Relaxed structures from a DFT study of the reaction AlMe3 → AlMe2* + Me* (dissociative adsorption) on bare monoclinic WO3(001)

They can include metastable forms and reference structures, such as a clean host or a free molecule. Learned potentials proposed many of the starting structures, and made any amorphous part.

A slab (AlC3H9O96W32), relaxed in r2SCAN+rVV10 with the first 64 atoms held:
141
Lattice="10.4162 0 0 -0.0416 10.4161 0 0 0 32.5" pbc="T T F"
O 4.424 1.112 6
O 9.318 1.441 6.007
O 9.612 6.32 6
O 4.089 6.649 6.007
W 4.149 1.048 7.661
W 9.277 1.123 7.662
O 8.126 4.812 7.746
O 2.88 4.854 7.699
W 4.048 6.331 7.662
W 9.336 6.256 7.661
O 2.897 10.02 7.746
O 8.067 10.062 7.699
O 2.665 2.281 7.782
O 5.561 5.127 7.781
O 7.852 7.489 7.782
O 0.332 10.335 7.781
O 7.856 2.3 8.171
O 0.109 2.528 8.24
O 5.28 2.561 8.194
O 0.368 5.108 8.168
O 2.628 7.508 8.171
O 5.297 7.737 8.24
O 0.051 7.769 8.194
O 5.555 10.316 8.168
W 1.564 3.659 8.407
W 6.673 3.763 8.408
W 6.751 8.867 8.407
W 1.444 8.971 8.408
O 9.296 0.739 9.964
O 3.805 1.02 9.976
O 4.067 5.947 9.964
O 8.992 6.228 9.976
O 1.916 3.687 10.095
O 6.723 4.072 10.104
O 7.103 8.895 10.095
O 1.494 9.28 10.104
W 4.215 0.994 11.665
W 9.344 1.102 11.664
O 0.459 2.131 11.727
O 5.624 2.179 11.666
O 8.207 2.538 11.728
O 0.05 4.708 11.725
W 9.402 6.202 11.665
W 4.115 6.31 11.664
O 5.646 7.339 11.727
O 0.395 7.387 11.666
O 2.979 7.746 11.728
O 5.237 9.916 11.725
O 3.039 2.491 12.233
O 5.211 4.751 12.222
O 2.626 5.152 12.223
O 8.226 7.699 12.233
O -0.018 9.959 12.222
O 7.813 10.36 12.223
W 1.601 3.622 12.293
W 6.707 3.693 12.293
O 7.883 5.107 12.284
W 6.788 8.83 12.293
W 1.478 8.902 12.293
O 2.654 10.315 12.284
O 4.554 1.029 13.857
O 9.432 1.367 13.868
O 9.741 6.237 13.857
O 4.203 6.575 13.868
O 6.737 3.251 13.976
O 1.209 3.589 13.992
O 1.5 8.464 13.976
O 6.388 8.797 13.987
W 4.148 0.979 15.549
W 4.232 6.133 15.55
W 9.336 6.197 15.55
O 8.25 9.93 15.547
W 9.454 0.925 15.559
O 2.72 2.128 15.621
O 3.072 4.711 15.555
O 8.323 4.674 15.616
O 5.742 5.088 15.608
O 7.908 7.34 15.606
O 3.087 9.873 15.594
O 0.506 10.299 15.65
O 7.967 2.096 16.117
O 5.29 2.488 16.118
O 0.496 5.128 16.105
O 2.732 7.286 16.092
O 0.062 7.702 16.124
O 5.673 10.333 16.112
O 0.137 2.453 16.186
W 6.806 3.517 16.169
W 1.541 3.625 16.172
O 5.319 7.652 16.182
W 1.589 8.718 16.178
W 6.727 8.829 16.174
O 3.835 0.886 17.727
O 4.217 5.772 17.73
O 9.044 6.141 17.74
O 9.413 0.567 17.757
O 1.959 3.625 17.875
O 6.833 3.908 17.863
O 7.157 8.81 17.857
O 1.684 9.058 17.879
W 4.202 0.897 19.413
W 4.311 6.095 19.424
W 9.388 6.131 19.431
W 9.524 0.892 19.46
O 0.513 2.07 19.524
O 5.623 2.077 19.595
O 8.291 2.364 19.555
O 0.147 4.682 19.63
O 0.444 7.257 19.629
O 5.707 7.259 19.591
O 5.346 9.895 19.629
O 3.119 7.533 19.738
O 3.101 2.343 20.014
O 0.156 9.875 19.973
W 6.879 3.48 20.13
W 1.675 3.573 20.074
O 5.346 4.699 20.079
O 2.798 5.034 20.077
O 8.025 4.994 20.099
O 8.318 7.561 20.061
O 7.985 10.251 20.093
W 1.65 8.687 20.183
W 6.86 8.782 20.165
O 2.821 10.191 20.151
H 9.204 1.992 21.534
O 6.902 3.143 21.783
O 1.317 3.451 21.766
O 1.573 8.434 21.848
O 6.523 8.706 21.816
H 0.143 0.829 21.963
C 9.751 1.468 22.328
H 9.019 4.87 22.441
H 9.035 0.856 22.876
Al 0.207 3.013 23.28
C 9.584 4.688 23.361
H 10.236 5.551 23.535
H 8.849 4.676 24.172
H 2.109 1.72 24.456
C 1.449 2.55 24.722
H 2.081 3.397 25.005
H 0.906 2.247 25.622

A slab (AlC3H9O96W32), relaxed in r2SCAN+rVV10 with the first 64 atoms held:
141
Lattice="10.4162 0 0 -0.0416 10.4161 0 0 0 32.5" pbc="T T F"
O 4.424 1.112 6
O 9.318 1.441 6.007
O 9.612 6.32 6
O 4.089 6.649 6.007
W 4.149 1.048 7.661
W 9.277 1.123 7.662
O 8.126 4.812 7.746
O 2.88 4.854 7.699
W 4.048 6.331 7.662
W 9.336 6.256 7.661
O 2.897 10.02 7.746
O 8.067 10.062 7.699
O 2.665 2.281 7.782
O 5.561 5.127 7.781
O 7.852 7.489 7.782
O 0.332 10.335 7.781
O 7.856 2.3 8.171
O 0.109 2.528 8.24
O 5.28 2.561 8.194
O 0.368 5.108 8.168
O 2.628 7.508 8.171
O 5.297 7.737 8.24
O 0.051 7.769 8.194
O 5.555 10.316 8.168
W 1.564 3.659 8.407
W 6.673 3.763 8.408
W 6.751 8.867 8.407
W 1.444 8.971 8.408
O 9.296 0.739 9.964
O 3.805 1.02 9.976
O 4.067 5.947 9.964
O 8.992 6.228 9.976
O 1.916 3.687 10.095
O 6.723 4.072 10.104
O 7.103 8.895 10.095
O 1.494 9.28 10.104
W 4.215 0.994 11.665
W 9.344 1.102 11.664
O 0.459 2.131 11.727
O 5.624 2.179 11.666
O 8.207 2.538 11.728
O 0.05 4.708 11.725
W 9.402 6.202 11.665
W 4.115 6.31 11.664
O 5.646 7.339 11.727
O 0.395 7.387 11.666
O 2.979 7.746 11.728
O 5.237 9.916 11.725
O 3.039 2.491 12.233
O 5.211 4.751 12.222
O 2.626 5.152 12.223
O 8.226 7.699 12.233
O -0.018 9.959 12.222
O 7.813 10.36 12.223
W 1.601 3.622 12.293
W 6.707 3.693 12.293
O 7.883 5.107 12.284
W 6.788 8.83 12.293
W 1.478 8.902 12.293
O 2.654 10.315 12.284
O 4.554 1.029 13.857
O 9.432 1.367 13.868
O 9.741 6.237 13.857
O 4.203 6.575 13.868
O 6.735 3.254 13.976
O 1.21 3.593 13.989
O 1.511 8.47 13.981
O 6.394 8.794 13.988
W 9.34 6.184 15.55
O 8.261 9.925 15.55
W 9.459 0.932 15.552
W 4.159 0.989 15.552
O 2.725 2.131 15.614
O 3.071 4.729 15.577
O 8.324 4.662 15.6
O 5.746 5.097 15.62
W 4.24 6.14 15.559
O 7.912 7.332 15.623
O 3.091 9.888 15.632
O 0.512 10.303 15.628
O 7.958 2.086 16.111
O 5.29 2.504 16.117
O 0.496 5.129 16.114
O 2.736 7.309 16.12
O 0.063 7.703 16.109
O 5.687 10.341 16.099
O 0.124 2.455 16.165
W 6.815 3.52 16.179
W 1.544 3.618 16.178
O 5.322 7.663 16.184
W 1.579 8.725 16.17
W 6.737 8.834 16.174
O 9.439 0.591 17.736
O 3.902 0.937 17.748
O 9.048 6.1 17.732
O 4.246 5.784 17.759
O 1.943 3.559 17.868
O 6.871 3.9 17.875
O 7.161 8.836 17.861
O 1.595 9.09 17.883
W 4.236 0.938 19.441
W 9.442 0.927 19.43
W 9.406 6.114 19.42
W 4.236 6.146 19.455
O 3.067 7.577 19.536
O 5.673 2.096 19.605
O 8.317 2.369 19.63
O 0.447 7.261 19.601
O 5.71 7.285 19.587
O 0.494 2.019 19.716
O 0.159 4.673 19.659
O 5.359 9.917 19.706
O 2.798 5.009 20.008
O 8.339 7.556 20.028
O 2.789 10.187 20.029
O 3.128 2.322 20.091
O 5.372 4.725 20.089
O 8.061 4.997 20.147
W 1.592 8.762 20.072
O 0.112 9.89 20.066
O 8.006 10.252 20.108
W 1.653 3.539 20.183
W 6.827 3.558 20.189
W 6.852 8.743 20.163
H 4.557 7.16 21.59
O 6.849 3.203 21.836
O 1.397 3.554 21.85
O 1.73 8.422 21.769
O 6.587 8.645 21.825
H 3.302 5.957 22.15
H 4.533 10.133 22.226
C 4.008 6.738 22.444
H 3.139 0.453 22.978
H 4.765 6.282 23.085
C 3.842 10.072 23.076
Al 2.997 8.283 23.231
H 4.437 10.3 23.965
H 1.353 6.941 24.687
C 1.915 7.872 24.814
H 1.198 8.666 25.038
H 2.545 7.747 25.699

A slab (AlC3H9O96W32), relaxed in r2SCAN+rVV10 with the first 64 atoms held:
141
Lattice="10.4162 0 0 -0.0416 10.4161 0 0 0 32.5" pbc="T T F"
O 4.424 1.112 6
O 9.318 1.441 6.007
O 9.612 6.32 6
O 4.089 6.649 6.007
W 4.149 1.048 7.661
W 9.276 1.123 7.662
O 8.126 4.812 7.746
O 2.88 4.854 7.699
W 4.048 6.331 7.662
W 9.336 6.256 7.661
O 2.897 10.02 7.746
O 8.067 10.062 7.699
O 2.665 2.281 7.782
O 5.56 5.126 7.781
O 7.852 7.489 7.782
O 0.332 10.335 7.781
O 7.856 2.3 8.171
O 0.109 2.528 8.24
O 5.28 2.56 8.194
O 0.368 5.108 8.168
O 2.628 7.508 8.171
O 5.297 7.736 8.24
O 0.051 7.768 8.194
O 5.555 10.316 8.168
W 1.564 3.659 8.407
W 6.672 3.763 8.408
W 6.751 8.867 8.407
W 1.444 8.971 8.408
O 9.296 0.739 9.964
O 3.805 1.02 9.976
O 4.067 5.947 9.964
O 8.992 6.228 9.976
O 1.916 3.687 10.095
O 6.723 4.072 10.104
O 7.103 8.895 10.095
O 1.494 9.28 10.104
W 4.214 0.994 11.665
W 9.344 1.102 11.664
O 0.459 2.131 11.727
O 5.624 2.179 11.666
O 8.207 2.538 11.728
O 0.05 4.708 11.725
W 9.402 6.202 11.665
W 4.115 6.31 11.664
O 5.646 7.339 11.727
O 0.395 7.387 11.666
O 2.978 7.746 11.728
O 5.237 9.916 11.725
O 3.039 2.491 12.233
O 5.211 4.751 12.222
O 2.626 5.152 12.223
O 8.226 7.699 12.233
O -0.018 9.959 12.222
O 7.813 10.36 12.223
W 1.601 3.622 12.293
W 6.707 3.694 12.293
O 7.883 5.107 12.284
W 6.788 8.83 12.293
W 1.478 8.902 12.293
O 2.654 10.315 12.284
O 4.554 1.029 13.857
O 9.432 1.367 13.868
O 9.741 6.237 13.857
O 4.203 6.575 13.868
O 6.736 3.252 13.976
O 1.209 3.589 13.992
O 1.499 8.464 13.976
O 6.387 8.797 13.987
W 4.147 0.978 15.549
W 4.231 6.133 15.55
O 8.249 9.931 15.546
W 9.453 0.925 15.559
O 2.721 2.127 15.622
O 3.072 4.711 15.553
O 8.323 4.674 15.614
O 5.742 5.089 15.608
W 9.336 6.196 15.55
O 7.907 7.339 15.605
O 3.087 9.872 15.593
O 0.506 10.3 15.651
O 7.967 2.096 16.116
O 5.289 2.488 16.119
O 0.496 5.129 16.105
O 2.732 7.287 16.091
O 0.062 7.702 16.125
O 5.674 10.333 16.112
O 0.138 2.453 16.187
W 6.805 3.517 16.169
W 1.54 3.624 16.171
O 5.318 7.653 16.183
W 1.587 8.719 16.179
W 6.727 8.828 16.174
O 3.835 0.882 17.727
O 4.214 5.774 17.73
O 9.043 6.14 17.74
O 9.412 0.566 17.757
O 1.96 3.626 17.874
O 6.831 3.91 17.863
O 7.159 8.809 17.857
O 1.685 9.059 17.88
W 4.204 0.895 19.413
W 4.309 6.097 19.424
W 9.39 6.132 19.43
W 9.522 0.895 19.459
O 0.512 2.071 19.52
O 8.286 2.364 19.549
O 5.622 2.074 19.594
O 0.148 4.681 19.63
O 0.444 7.257 19.624
O 5.709 7.256 19.59
O 5.346 9.892 19.627
O 3.118 7.533 19.738
O 3.1 2.341 20.01
O 0.156 9.877 19.973
W 6.877 3.483 20.128
W 1.676 3.572 20.072
O 5.345 4.698 20.079
O 2.799 5.033 20.078
O 8.027 4.992 20.098
O 8.319 7.559 20.064
O 7.985 10.25 20.094
W 1.647 8.69 20.185
W 6.861 8.781 20.166
O 2.823 10.189 20.156
H 9.209 2.025 21.519
O 6.902 3.144 21.781
O 1.32 3.447 21.764
O 1.564 8.429 21.848
O 6.523 8.705 21.817
H 0.13 0.841 21.956
C 9.738 1.484 22.313
H 9.048 4.899 22.438
H 9.009 0.88 22.851
Al 0.208 3.017 23.277
C 9.607 4.707 23.361
H 10.266 5.562 23.541
H 8.866 4.701 24.167
H 2.099 1.689 24.423
C 1.451 2.523 24.708
H 2.096 3.357 24.996
H 0.912 2.211 25.608

A slab (AlC3H9O96W32), relaxed in r2SCAN+rVV10 with the first 64 atoms held:
141
Lattice="10.4162 0 0 -0.0416 10.4161 0 0 0 32.5" pbc="T T F"
O 4.424 1.112 6
O 9.318 1.441 6.007
O 9.612 6.32 6
O 4.089 6.649 6.007
W 4.149 1.048 7.661
W 9.277 1.123 7.662
O 8.126 4.812 7.746
O 2.88 4.854 7.699
W 4.048 6.331 7.662
W 9.336 6.256 7.661
O 2.897 10.02 7.746
O 8.067 10.062 7.699
O 2.665 2.281 7.782
O 5.561 5.127 7.781
O 7.852 7.489 7.782
O 0.332 10.335 7.781
O 7.856 2.3 8.171
O 0.109 2.528 8.24
O 5.28 2.561 8.194
O 0.368 5.108 8.168
O 2.628 7.508 8.171
O 5.297 7.737 8.24
O 0.051 7.769 8.194
O 5.555 10.316 8.168
W 1.564 3.659 8.407
W 6.673 3.763 8.408
W 6.751 8.867 8.407
W 1.444 8.971 8.408
O 9.296 0.739 9.964
O 3.805 1.02 9.976
O 4.067 5.947 9.964
O 8.992 6.228 9.976
O 1.916 3.687 10.095
O 6.723 4.072 10.104
O 7.103 8.895 10.095
O 1.494 9.28 10.104
W 4.215 0.994 11.665
W 9.344 1.102 11.664
O 0.459 2.131 11.727
O 5.624 2.179 11.666
O 8.207 2.538 11.728
O 0.05 4.708 11.725
W 9.402 6.202 11.665
W 4.115 6.31 11.664
O 5.646 7.339 11.727
O 0.395 7.387 11.666
O 2.979 7.746 11.728
O 5.237 9.916 11.725
O 3.039 2.491 12.233
O 5.211 4.751 12.222
O 2.626 5.152 12.223
O 8.226 7.699 12.233
O -0.018 9.959 12.222
O 7.813 10.36 12.223
W 1.601 3.622 12.293
W 6.707 3.693 12.293
O 7.883 5.107 12.284
W 6.788 8.83 12.293
W 1.478 8.902 12.293
O 2.654 10.315 12.284
O 4.554 1.029 13.857
O 9.432 1.367 13.868
O 9.741 6.237 13.857
O 4.203 6.575 13.868
O 6.759 3.25 13.974
O 1.215 3.607 13.991
O 1.511 8.463 13.975
O 6.413 8.794 13.992
W 4.263 6.135 15.548
W 9.351 6.193 15.547
W 9.481 0.924 15.55
W 4.154 0.987 15.592
O 2.71 2.137 15.602
O 8.36 4.649 15.603
O 3.104 4.706 15.59
O 5.77 5.104 15.591
O 7.899 7.306 15.606
O 3.101 9.871 15.627
O 8.302 9.909 15.591
O 0.538 10.318 15.632
O 7.968 2.064 16.127
O 0.116 2.496 16.107
O 5.311 2.517 16.073
W 6.839 3.508 16.142
W 1.545 3.626 16.126
O 0.534 5.156 16.063
O 2.731 7.279 16.089
O 0.049 7.722 16.077
O 5.724 10.326 16.1
O 5.318 7.666 16.176
W 1.597 8.708 16.165
W 6.751 8.82 16.172
O 3.934 0.972 17.693
O 4.252 5.817 17.726
O 9.136 6.109 17.737
O 9.598 0.71 17.773
O 6.868 3.928 17.835
O 1.837 3.595 17.87
O 7.22 8.743 17.853
O 1.609 9.001 17.877
W 9.428 6.007 19.436
W 4.286 6.182 19.411
W 4.31 0.72 19.461
W 9.439 0.944 19.476
O 7.934 2.006 19.531
O 5.309 2.452 19.474
O 5.4 7.633 19.546
O 5.828 10.227 19.536
O 0.535 5.019 19.626
O 2.629 1.957 19.694
O 2.787 7.174 19.757
O 0.116 7.572 19.779
O 3.188 9.714 19.849
O 8.343 4.623 19.926
W 1.831 3.5 19.981
W 6.7 3.482 20.03
O 3.235 4.631 20.035
O 0.518 10.3 20.006
O 10.376 2.498 20.053
O 5.695 5.11 20.09
O 8.037 7.206 20.109
W 6.937 8.693 20.134
O 8.394 9.91 20.097
W 1.537 8.73 20.153
C 4.194 1.177 21.606
O 6.763 3.146 21.692
O 1.517 3.425 21.742
O 1.611 8.61 21.838
O 6.54 8.777 21.774
H 4.359 2.219 21.869
H 4.994 0.567 22.046
H 3.24 0.847 22.018
Al 10.16 3.011 21.963
H 9.925 5.594 22.161
H 8.667 0.906 22.351
H 10.372 0.478 22.577
C 9.468 4.713 22.635
H 8.386 4.832 22.63
C 9.638 1.279 22.7
H 9.793 4.779 23.682
H 9.497 1.418 23.778

A slab (AlC3H9O96W32), relaxed in r2SCAN+rVV10 with the first 64 atoms held:
141
Lattice="10.4162 0 0 -0.0416 10.4161 0 0 0 32.5" pbc="T T F"
O 4.424 1.112 6
O 9.318 1.441 6.007
O 9.612 6.32 6
O 4.089 6.649 6.007
W 4.149 1.048 7.661
W 9.277 1.123 7.662
O 8.126 4.812 7.746
O 2.88 4.854 7.699
W 4.048 6.331 7.662
W 9.336 6.256 7.661
O 2.897 10.02 7.746
O 8.067 10.062 7.699
O 2.665 2.281 7.782
O 5.561 5.127 7.781
O 7.852 7.489 7.782
O 0.332 10.335 7.781
O 7.856 2.3 8.171
O 0.109 2.528 8.24
O 5.28 2.561 8.194
O 0.368 5.108 8.168
O 2.628 7.508 8.171
O 5.297 7.737 8.24
O 0.051 7.769 8.194
O 5.555 10.316 8.168
W 1.564 3.659 8.407
W 6.673 3.763 8.408
W 6.751 8.867 8.407
W 1.444 8.971 8.408
O 9.296 0.739 9.964
O 3.805 1.02 9.976
O 4.067 5.947 9.964
O 8.992 6.228 9.976
O 1.916 3.687 10.095
O 6.723 4.072 10.104
O 7.103 8.895 10.095
O 1.494 9.28 10.104
W 4.215 0.994 11.665
W 9.344 1.102 11.664
O 0.459 2.131 11.727
O 5.624 2.179 11.666
O 8.207 2.538 11.728
O 0.05 4.708 11.725
W 9.402 6.202 11.665
W 4.115 6.31 11.664
O 5.646 7.339 11.727
O 0.395 7.387 11.666
O 2.979 7.746 11.728
O 5.237 9.916 11.725
O 3.039 2.491 12.233
O 5.211 4.751 12.222
O 2.626 5.152 12.223
O 8.226 7.699 12.233
O -0.018 9.959 12.222
O 7.813 10.36 12.223
W 1.601 3.622 12.293
W 6.707 3.693 12.293
O 7.883 5.107 12.284
W 6.788 8.83 12.293
W 1.478 8.902 12.293
O 2.654 10.315 12.284
O 4.554 1.029 13.857
O 9.432 1.367 13.868
O 9.741 6.237 13.857
O 4.203 6.575 13.868
O 6.759 3.25 13.974
O 1.215 3.607 13.991
O 1.511 8.464 13.975
O 6.413 8.794 13.993
W 4.263 6.136 15.548
W 9.351 6.193 15.547
W 9.48 0.925 15.55
W 4.154 0.986 15.592
O 2.71 2.137 15.602
O 8.359 4.65 15.604
O 3.103 4.706 15.59
O 5.77 5.104 15.592
O 7.899 7.306 15.607
O 3.1 9.871 15.628
O 8.302 9.909 15.592
O 0.538 10.319 15.635
O 7.968 2.065 16.126
O 0.116 2.496 16.107
O 5.31 2.518 16.073
W 6.838 3.509 16.144
W 1.545 3.626 16.126
O 0.534 5.157 16.062
O 2.731 7.279 16.089
O 0.049 7.723 16.077
O 5.724 10.326 16.1
O 5.318 7.666 16.176
W 1.596 8.708 16.165
W 6.751 8.82 16.173
O 3.936 0.974 17.693
O 4.25 5.817 17.726
O 9.138 6.109 17.738
O 9.596 0.714 17.776
O 6.869 3.926 17.837
O 1.837 3.597 17.87
O 7.219 8.743 17.854
O 1.608 8.999 17.878
W 9.429 6.007 19.437
W 4.287 6.182 19.411
W 4.31 0.72 19.461
W 9.442 0.944 19.48
O 7.935 2.006 19.544
O 5.31 2.452 19.479
O 5.399 7.635 19.544
O 5.83 10.229 19.535
O 0.537 5.021 19.627
O 2.631 1.958 19.693
O 2.787 7.173 19.76
O 0.115 7.573 19.784
O 3.189 9.713 19.846
O 8.345 4.624 19.928
W 1.833 3.5 19.981
W 6.702 3.481 20.035
O 3.236 4.632 20.036
O 0.52 10.302 20.005
O 10.379 2.502 20.051
O 5.696 5.111 20.087
O 8.036 7.205 20.108
W 6.938 8.693 20.131
O 8.396 9.908 20.094
W 1.539 8.728 20.154
C 4.187 1.169 21.607
O 6.759 3.154 21.699
O 1.519 3.423 21.742
O 1.614 8.614 21.839
O 6.54 8.778 21.771
H 4.37 2.207 21.877
H 4.973 0.541 22.048
H 3.225 0.854 22.011
Al 10.162 3.013 21.961
H 9.933 5.596 22.163
H 8.662 0.908 22.331
H 10.363 0.479 22.583
C 9.473 4.715 22.636
H 8.391 4.837 22.633
C 9.629 1.281 22.693
H 9.8 4.777 23.682
H 9.47 1.424 23.768

A slab (AlC3H9O96W32), relaxed in r2SCAN+rVV10 with the first 64 atoms held:
141
Lattice="10.4162 0 0 -0.0416 10.4161 0 0 0 32.5" pbc="T T F"
O 4.424 1.112 6
O 9.318 1.441 6.007
O 9.612 6.32 6
O 4.089 6.649 6.007
W 4.149 1.048 7.661
W 9.277 1.123 7.662
O 8.126 4.812 7.746
O 2.88 4.854 7.699
W 4.048 6.331 7.662
W 9.336 6.256 7.661
O 2.897 10.02 7.746
O 8.067 10.062 7.699
O 2.665 2.281 7.782
O 5.561 5.127 7.781
O 7.852 7.489 7.782
O 0.332 10.335 7.781
O 7.856 2.3 8.171
O 0.109 2.528 8.24
O 5.28 2.561 8.194
O 0.368 5.108 8.168
O 2.628 7.508 8.171
O 5.297 7.737 8.24
O 0.051 7.769 8.194
O 5.555 10.316 8.168
W 1.564 3.659 8.407
W 6.673 3.763 8.408
W 6.751 8.867 8.407
W 1.444 8.971 8.408
O 9.296 0.739 9.964
O 3.805 1.02 9.976
O 4.067 5.947 9.964
O 8.992 6.228 9.976
O 1.916 3.687 10.095
O 6.723 4.072 10.104
O 7.103 8.895 10.095
O 1.494 9.28 10.104
W 4.215 0.994 11.665
W 9.344 1.102 11.664
O 0.459 2.131 11.727
O 5.624 2.179 11.666
O 8.207 2.538 11.728
O 0.05 4.708 11.725
W 9.402 6.202 11.665
W 4.115 6.31 11.664
O 5.646 7.339 11.727
O 0.395 7.387 11.666
O 2.979 7.746 11.728
O 5.237 9.916 11.725
O 3.039 2.491 12.233
O 5.211 4.751 12.222
O 2.626 5.152 12.223
O 8.226 7.699 12.233
O -0.018 9.959 12.222
O 7.813 10.36 12.223
W 1.601 3.622 12.293
W 6.707 3.693 12.293
O 7.883 5.107 12.284
W 6.788 8.83 12.293
W 1.478 8.902 12.293
O 2.654 10.315 12.284
O 4.554 1.029 13.857
O 9.432 1.367 13.868
O 9.741 6.237 13.857
O 4.203 6.575 13.868
O 6.759 3.25 13.974
O 1.215 3.607 13.991
O 1.511 8.463 13.975
O 6.413 8.794 13.992
W 4.263 6.136 15.548
W 9.351 6.194 15.547
W 9.481 0.924 15.55
W 4.154 0.987 15.592
O 2.71 2.137 15.602
O 8.36 4.649 15.604
O 3.104 4.706 15.591
O 5.77 5.104 15.591
O 7.899 7.305 15.605
O 3.101 9.871 15.627
O 8.302 9.909 15.59
O 0.538 10.318 15.632
O 7.968 2.064 16.127
O 0.116 2.495 16.107
O 5.311 2.517 16.073
W 6.84 3.508 16.142
W 1.545 3.626 16.126
O 0.534 5.156 16.063
O 2.731 7.279 16.09
O 0.049 7.722 16.077
O 5.725 10.326 16.1
O 5.318 7.666 16.176
W 1.597 8.708 16.165
W 6.752 8.821 16.172
O 3.935 0.973 17.693
O 4.253 5.817 17.726
O 9.136 6.11 17.737
O 9.597 0.708 17.773
O 6.868 3.928 17.835
O 1.837 3.595 17.87
O 7.22 8.742 17.853
O 1.609 9.002 17.877
W 9.428 6.007 19.436
W 4.284 6.183 19.411
W 4.31 0.72 19.461
W 9.437 0.945 19.476
O 7.934 2.006 19.529
O 5.31 2.451 19.474
O 5.401 7.632 19.548
O 5.829 10.226 19.537
O 0.536 5.02 19.625
O 2.631 1.957 19.695
O 2.786 7.174 19.755
O 0.115 7.573 19.778
O 3.188 9.714 19.849
O 8.344 4.622 19.924
O 10.377 2.5 20.049
W 1.831 3.499 19.98
W 6.699 3.484 20.03
O 3.235 4.632 20.036
O 0.518 10.301 20.007
O 5.694 5.11 20.091
O 8.037 7.205 20.11
W 6.938 8.693 20.136
O 8.395 9.91 20.098
W 1.536 8.731 20.153
C 4.194 1.177 21.606
O 6.765 3.147 21.692
O 1.514 3.424 21.741
O 1.611 8.61 21.837
O 6.542 8.777 21.776
H 4.359 2.219 21.869
H 4.995 0.567 22.045
H 3.241 0.846 22.018
Al 10.156 3.016 21.959
H 9.929 5.6 22.155
H 8.642 0.93 22.352
H 10.343 0.475 22.564
C 9.469 4.72 22.631
H 8.388 4.843 22.627
C 9.622 1.286 22.694
H 9.796 4.787 23.677
H 9.492 1.425 23.773

A slab (AlC3H9O96W32), relaxed in r2SCAN+rVV10 with the first 64 atoms held:
141
Lattice="10.4162 0 0 -0.0416 10.4161 0 0 0 32.5" pbc="T T F"
O 4.424 1.112 6
O 9.318 1.441 6.007
O 9.612 6.32 6
O 4.089 6.649 6.007
W 4.149 1.048 7.661
W 9.276 1.123 7.662
O 8.126 4.812 7.746
O 2.88 4.854 7.699
W 4.048 6.331 7.662
W 9.336 6.256 7.661
O 2.897 10.02 7.746
O 8.067 10.062 7.699
O 2.665 2.281 7.782
O 5.56 5.126 7.781
O 7.852 7.489 7.782
O 0.332 10.335 7.781
O 7.856 2.3 8.171
O 0.109 2.528 8.24
O 5.28 2.56 8.194
O 0.368 5.108 8.168
O 2.628 7.508 8.171
O 5.297 7.736 8.24
O 0.051 7.768 8.194
O 5.555 10.316 8.168
W 1.564 3.659 8.407
W 6.672 3.763 8.408
W 6.751 8.867 8.407
W 1.444 8.971 8.408
O 9.296 0.739 9.964
O 3.805 1.02 9.976
O 4.067 5.947 9.964
O 8.992 6.228 9.976
O 1.916 3.687 10.095
O 6.723 4.072 10.104
O 7.103 8.895 10.095
O 1.494 9.28 10.104
W 4.214 0.994 11.665
W 9.344 1.102 11.664
O 0.459 2.131 11.727
O 5.624 2.179 11.666
O 8.207 2.538 11.728
O 0.05 4.708 11.725
W 9.402 6.202 11.665
W 4.115 6.31 11.664
O 5.646 7.339 11.727
O 0.395 7.387 11.666
O 2.978 7.746 11.728
O 5.237 9.916 11.725
O 3.039 2.491 12.233
O 5.211 4.751 12.222
O 2.626 5.152 12.223
O 8.226 7.699 12.233
O -0.018 9.959 12.222
O 7.813 10.36 12.223
W 1.601 3.622 12.293
W 6.707 3.694 12.293
O 7.883 5.107 12.284
W 6.788 8.83 12.293
W 1.478 8.902 12.293
O 2.654 10.315 12.284
O 4.554 1.029 13.857
O 9.432 1.367 13.868
O 9.741 6.237 13.857
O 4.203 6.575 13.868
O 6.759 3.25 13.974
O 1.214 3.607 13.992
O 1.511 8.464 13.976
O 6.413 8.794 13.993
W 4.263 6.135 15.548
W 9.351 6.194 15.548
W 9.481 0.924 15.55
W 4.154 0.988 15.592
O 2.71 2.137 15.601
O 8.36 4.65 15.603
O 3.103 4.706 15.59
O 5.77 5.104 15.591
O 7.899 7.306 15.606
O 3.101 9.871 15.628
O 8.301 9.909 15.592
O 0.538 10.318 15.633
O 7.968 2.065 16.127
O 0.116 2.496 16.106
O 5.311 2.518 16.073
W 6.84 3.509 16.142
W 1.544 3.627 16.126
O 0.534 5.157 16.063
O 2.731 7.279 16.089
O 0.049 7.722 16.077
O 5.724 10.326 16.101
O 5.318 7.666 16.176
W 1.597 8.708 16.165
W 6.751 8.821 16.173
O 3.934 0.974 17.693
O 4.252 5.816 17.725
O 9.136 6.109 17.737
O 9.598 0.712 17.774
O 6.869 3.928 17.835
O 1.837 3.596 17.87
O 7.219 8.743 17.855
O 1.609 9.001 17.878
W 9.427 6.007 19.436
W 4.286 6.182 19.41
W 4.31 0.72 19.461
W 9.439 0.944 19.477
O 7.934 2.006 19.535
O 5.31 2.453 19.475
O 5.399 7.634 19.541
O 5.829 10.229 19.533
O 0.536 5.02 19.626
O 2.63 1.958 19.695
O 2.786 7.174 19.756
O 0.115 7.573 19.779
O 3.188 9.714 19.848
O 8.344 4.623 19.927
W 1.832 3.5 19.981
W 6.701 3.483 20.033
O 3.235 4.632 20.036
O 0.518 10.3 20.006
O 10.377 2.5 20.053
O 5.696 5.111 20.089
O 8.036 7.205 20.106
W 6.937 8.693 20.128
O 8.395 9.909 20.094
W 1.538 8.729 20.153
C 4.194 1.176 21.606
O 6.761 3.148 21.695
O 1.517 3.426 21.742
O 1.613 8.61 21.838
O 6.538 8.778 21.768
H 4.361 2.217 21.871
H 4.992 0.563 22.046
H 3.239 0.847 22.017
Al 10.16 3.013 21.962
H 9.925 5.596 22.161
H 8.671 0.901 22.336
H 10.375 0.483 22.585
C 9.469 4.715 22.636
H 8.387 4.834 22.634
C 9.635 1.28 22.697
H 9.797 4.78 23.682
H 9.478 1.42 23.772
